DFT results

compound; space group; system; functional; remark; result
calcium nickel boride CaNi₄B; P6/mmm; r²SCAN geometry; LAK + Boltzmann transport with a constant mean free path; the same calculation in r2SCAN missed its lab check; "low-field ordinary Hall constant at 295 K for a field applied along the a direction (positive if hole-like) -2.65 ×10⁻¹⁰ m³/C; ordinary Hall coefficient R_0 in the low-field limit (T = 295 K, H ∥ c, negative for electrons) 5.78 ×10⁻¹⁰ m³/C; low-field ordinary Hall constant at 295 K, averaged over field directions (positive if hole-like) 0.160 ×10⁻¹⁰ m³/C"
amorphous indium gallium zinc oxide with an atomic ratio of In:Ga:Zn = 2:1:2; -; "In atom (neighbours O at 2.11, 2.11, 2.19, 2.21, 2.23 and 2.59 Å; nearest metal Zn at 2.94 Å; 4.19 Å from the defect) at an O vacancy (charge +1; the missing O was bonded to 2 In and 1 Ga; nearest metals In at 1.7 Å, In at 2.1 Å, Ga at 2.1 Å, Ga at 3.2 Å and Zn at 3.4 Å)"; HSE06 on r2SCAN geometries; "not checked against measurements; a learned potential made the glass; it may ionize in a larger cell; this method's Ga and In couplings were 30 to 70% too small in two measured radicals; the isotropic part lacks core polarization; this form is never the stable one in HSE06"; "isotropic hyperfine parameter a for In-115 41.2 MHz; principal ¹¹⁵In hyperfine coupling constant of least magnitude 40.6 MHz; principal value of A(¹¹⁵In) with the second-largest magnitude 40.8 MHz; largest-magnitude principal value of the ¹¹⁵In hyperfine tensor 42.3 MHz"
(110) surface of CuI; -; top Cu atom (originally bonded to 3 I) carrying 2 CO, surface area of 1.52 nm² per cell; r2SCAN+rVV10; "a state may be metastable; includes a rearrangement of the surface"; "atoms-in-molecules (AIM) Bader charge of Cu 0.56 e; total ligand charge from Bader analysis -0.27 e; Δz(Cu), outward positive 1.19 angstrom; shortest bond distance from the Cu atom to the surface 2.57 angstrom; number of remaining Cu–surface bonds 1"
CH₂CH(a) → CH₂(a) + CH(a) on the iridium (211) surface; -; -; r2SCAN+rVV10//rev-vdW-DF2; the same calculation in rev-vdW-DF2 missed its lab check; activation barrier relative to the adsorbed reactant 1.18 eV
aqueous-phase [InF(OH)(H₂O)₄]+; -; oct., spin mult. 1; ωB97M-V/SMD//B3LYP-D4 with no outer waters; -; "In partial atomic charge (IAO) 1.68 e; partial charge of the coordinated fluorine atom in the intrinsic atomic orbital basis -0.72 e; mean IAO charge of the aqua ligands 0.17 e; intrinsic atomic orbital (IAO) charge of the hydroxo ligand -0.62 e; maximum hydrogen IAO charge 0.441 e"
(101) surface of α-cristobalite SiO₂ with a single-silanol density of 4.9 nm⁻²; -; "Cl atom (in Cl3H2HfO3Sn; bonded to Hf; accepting an H bond from O; one of 3 alike) of the adsorbed product of the step Sn-O-H* + HfCl4 → Sn-O-HfCl3* + HCl (earlier: SnCl4 binds at O-H and loses Cl as HCl, then H2O replaces the grafted group's Cl with OH, releasing HCl (three times)), surface coverage 0.61 nm⁻²"; HSE06 ΔSCF on r2SCAN+rVV10 geometries; "not checked against measurements; the product may have lower forms"; Cl 2p3/2 core-electron binding energy shift (ΔCEBE) relative to Cl bound to Hf in an isolated HfCl₄ molecule -1.29 eV
solid Cu(C7H12NS2)2 (C7H12NS2 has SMILES S=C([S-])N1CCCCCC1); -; crystal of discrete molecules packed in P21/c, 2 f.u. in the primitive cell; rev-vdW-DF2; -; "density 1.636 g cm⁻³; unit-cell length along the unique axis 8.758 angstrom"
vacant O site in amorphous In–Ga–Zn oxide (In:Ga:Zn = 1:3:2); -; sample mean, E_F at the conduction-band edge, referenced to ½O₂; DD-PBE0; "a learned potential made the glass; not checked against measurements"; E_form,min + E_mig (long-range), charge +2 5.45 eV
reaction TiCpCl3* + SiI3* → TiCpCl2* + SiClI3* on Si-terminated TiSi(210) (axes b < c < a); -; -; optB88-vdW//rev-vdW-DF2; "this method puts whole depositions too far uphill; an adsorbate has partly split"; energy change of the surface reaction, each species adsorbed on its own 0.21 eV
B at the Σ7 (321)[1̄11] STGB of bcc Mo; -; 1 solute atom per 0.93 nm²; r2SCAN meta-GGA; not checked against measurements; ΔE_seg,FS of an interstitial solute from bulk Mo, no solute repositioning after cleavage (negative if bound) -2.12 eV
gas-phase ion-pair formation e⁻ + Ru(allyl)(CO) → Ru(allyl)⁻ + CO⁺ + e⁻; -; -; ωB97M-V//ωB97X-D3(BJ); "not checked against measurements; a ground state's spin is unsure; spin-contaminated; lacks the spin-orbit correction"; thermodynamic threshold energy at 0 K 15.90 eV
diamond cubic silicon; Fd3̄m; C–C complex (Cᵢ–C_{Si}), charge 0, spin 1, about D2d symmetry, nucleus: Si with 4 Si at 2.34 to 2.36 Å, 3.95 Å from the atom with the most spin, mean of 4 alike; DD-PBE0 on HSE06 geometries; -; integrated spin magnetization in the atom's Voronoi volume 0.000 electrons